{"formula": "gaseous GaMe2(NHMe)", "case": "name: dimethyl(methylamido)gallium", "xc": "CCSD(T)//ωB97X-D3(BJ)", "vertical ionization energy [eV]": 8.55}
{"formula": "gaseous Sn(vinyl)2", "case": "name: divinyltin", "xc": "CCSD(T)//ωB97X-D3(BJ)", "remark": "not checked against measurements", "vertical ionization energy [eV]": 8.22, "adiabatic ionization energy [eV]": 7.84, "vertical electron affinity [eV]": 0.90, "adiabatic electron affinity [eV]": 1.05, "anion vertical detachment energy [eV]": 1.03}
{"formula": "gaseous NbOCl2", "case": "name: dichlorooxoniobium", "xc": "PBE0-D3(BJ)//ωB97X-D3(BJ)", "remark": "not checked against measurements", "vertical ionization energy [eV]": 9.05, "adiabatic ionization energy [eV]": 8.63, "vertical electron affinity [eV]": 1.79}
{"formula": "gaseous MoO(OH)", "case": "name: hydroxooxomolybdenum", "xc": "r2SCAN-D4//ωB97X-D3(BJ)", "remark": "not checked against measurements", "vertical ionization energy [eV]": 8.17, "adiabatic ionization energy [eV]": 8.07, "vertical electron affinity [eV]": 0.69, "adiabatic electron affinity [eV]": 0.77, "anion vertical detachment energy [eV]": 0.77}
{"formula": "gaseous GeH3(SiH3)", "case": "name: (silyl)germane", "xc": "CCSD(T)//ωB97X-D3(BJ)", "vertical ionization energy [eV]": 10.53}
{"formula": "gaseous Ta(NtBu)(NEt2)", "case": "name: (tert-butylimido)(diethylamido)tantalum", "xc": "B2GP-PLYP-D3(BJ)//ωB97X-D3(BJ)", "remark": "not checked against measurements", "vertical ionization energy [eV]": 5.91, "adiabatic ionization energy (the cation is rearranged) [eV]": 5.66, "vertical electron affinity [eV]": 0.24, "adiabatic electron affinity [eV]": 0.49, "anion vertical detachment energy [eV]": 0.96}
{"formula": "gaseous ZnHMe", "case": "name: hydrido(methyl)zinc", "xc": "PBE0-D3(BJ)//ωB97X-D3(BJ)", "remark": "not checked against measurements", "vertical ionization energy [eV]": 9.86, "adiabatic ionization energy [eV]": 9.37}
{"formula": "gaseous Ir(C5Me5)", "case": "name: (pentamethylcyclopentadienyl)iridium", "xc": "ωB97M-V//ωB97X-D3(BJ)", "remark": "not checked against measurements; a ground state's spin is unsure", "vertical ionization energy [eV]": 5.78, "adiabatic ionization energy [eV]": 5.66, "vertical electron affinity [eV]": 0.74, "adiabatic electron affinity [eV]": 0.89}
{"formula": "gaseous RuMe3", "case": "name: trimethylruthenium", "xc": "PBE0-D3(BJ)//ωB97X-D3(BJ)", "remark": "not checked against measurements", "vertical ionization energy [eV]": 7.37, "adiabatic ionization energy [eV]": 7.27, "vertical electron affinity [eV]": 0.66, "adiabatic electron affinity [eV]": 0.76, "anion vertical detachment energy [eV]": 0.74}
{"formula": "gaseous ReO(NH2)", "case": "name: amidooxorhenium", "xc": "PBE0-D3(BJ)//ωB97X-D3(BJ)", "remark": "not checked against measurements", "vertical ionization energy [eV]": 7.88, "adiabatic ionization energy [eV]": 7.85, "vertical electron affinity [eV]": 1.13}
{"formula": "gaseous SnCl3(acac)", "case": "name: (acetylacetonato)trichlorotin", "xc": "PBE0-D3(BJ)//ωB97X-D3(BJ)", "remark": "not checked against measurements", "vertical ionization energy [eV]": 9.51, "adiabatic ionization energy [eV]": 8.90, "vertical electron affinity [eV]": 0.98, "adiabatic electron affinity [eV]": 2.02, "anion vertical detachment energy [eV]": 3.26}
{"formula": "gaseous InH2Et", "case": "name: ethyldihydridoindium", "xc": "CCSD(T)//ωB97X-D3(BJ)", "remark": "not checked against measurements", "vertical ionization energy [eV]": 9.30, "adiabatic ionization energy [eV]": 8.27, "vertical electron affinity [eV]": 0.15, "adiabatic electron affinity [eV]": 0.47, "anion vertical detachment energy [eV]": 1.10}